Simulation summary

crystal & functional & remark & result \\
\hline
cadmium selenide (100) (F-43m) deposited on nickel oxide (100) (Fm-3m) & r2SCAN+rVV10 with HSE06 band edges & - & band offset VBM(film) − VBM(substrate) 0.57 eV; band offset CBM(film) − CBM(substrate) -2.67 eV \\
NdRhO$_3$(001) (Pnma) deposited on erbium oxyselenide (01-11) (P-3m1) & r2SCAN+rVV10 with HSE06 band edges & 4f levels left out & band offset VBM(film) − VBM(substrate) -0.88 eV; band offset CBM(film) − CBM(substrate) -1.60 eV \\
InGaP$_2$(112) (P-4m2) [zincblende (110)] deposited on InGaAs$_2$(112) (P-4m2) [zincblende (110)], coincidence cell 2 & HSE06 & not checked against measurements & band offset VBM(film) − VBM(substrate) -0.50 eV; band offset CBM(film) − CBM(substrate) 0.71 eV \\
silver oxide (110) (Pn-3m) deposited on indium(I) bromide (110) (Cmcm) & r2SCAN+rVV10 with HSE06 band edges & - & band offset VBM(film) − VBM(substrate) -0.72 eV; band offset CBM(film) − CBM(substrate) -1.00 eV \\
Ca$_3$SiO(100) (Pnma) deposited on lead chloride (100) (Pnma) & r2SCAN+rVV10 with HSE06 band edges & - & band offset VBM(film) − VBM(substrate) 4.00 eV \\
P21/c La2SiO5(010) on Pm-3m TlBr(110) & r2SCAN+rVV10 with HSE06 band edges & - & band offset VBM(film) − VBM(substrate) -1.71 eV; band offset CBM(film) − CBM(substrate) 2.68 eV \\
copper(I) chloride (110) (F-43m) deposited on SiGe(110) (F-43m), coincidence cell 2 & r2SCAN+rVV10 with dielectric-dependent hybrid r2SCAN band edges & this method missed its lab check & band offset VBM(film) − VBM(substrate) -1.15 eV; band offset CBM(film) − CBM(substrate) 0.88 eV \\
praseodymium niobate (010) (C2/c) deposited on magnesium silicide (111) (Fm-3m) & r2SCAN+rVV10 with HSE06 band edges & 4f levels left out & band offset VBM(film) − VBM(substrate) -4.74 eV; band offset CBM(film) − CBM(substrate) -0.04 eV \\
iron diphosphide (001) (Pnnm) deposited on lanthanum indate (110) (Pnma) & r2SCAN+rVV10 with HSE06 band edges & - & band offset VBM(film) − VBM(substrate) 2.09 eV; band offset CBM(film) − CBM(substrate) -0.64 eV \\
ruthenium monosilicide (110) (P2$_1$3) deposited on gallium nitride (110) (F-43m) & r2SCAN+rVV10 with HSE06 band edges & - & band offset VBM(film) − VBM(substrate) 1.91 eV; band offset CBM(film) − CBM(substrate) -0.40 eV \\
antimony trisulfide (100) (Pnma) deposited on lanthanum chromite (100) (Pnma) & r2SCAN+rVV10 with HSE06 band edges & - & band offset VBM(film) − VBM(substrate) 0.71 eV; band offset CBM(film) − CBM(substrate) -1.91 eV \\
germanium(111) (Fd-3m) deposited on barium trisulfide (101) (P-42$_1$m) & r2SCAN+rVV10 with HSE06 band edges & - & band offset VBM(film) − VBM(substrate) 0.80 eV; band offset CBM(film) − CBM(substrate) -0.98 eV \\
aluminum arsenide (100) (F-43m) deposited on zinc tin phosphide (100) (I-42d), coincidence cell 2 & r2SCAN+rVV10 with dielectric-dependent hybrid r2SCAN band edges & not checked against measurements & band offset VBM(film) − VBM(substrate) -0.31 eV; band offset CBM(film) − CBM(substrate) 0.15 eV \\
zinc selenide (110) (F-43m) deposited on Gd$_3$BiO$_3$(100) (C2/m) & r2SCAN+rVV10 with HSE06 band edges & 4f levels left out & band offset VBM(film) − VBM(substrate) -2.41 eV; band offset CBM(film) − CBM(substrate) -0.69 eV \\
Fm-3m PbSe(111) on P63/mmc Li3P(10-10) & r2SCAN+rVV10 with HSE06 band edges & - & band offset VBM(film) − VBM(substrate) 0.54 eV \\
hexaindium heptasulfide (001) (P2$_1$/m) deposited on magnesium tetraboride (100) (Pnma) & r2SCAN+rVV10 with HSE06 band edges & - & band offset VBM(film) − VBM(substrate) -1.13 eV; band offset CBM(film) − CBM(substrate) -1.10 eV \\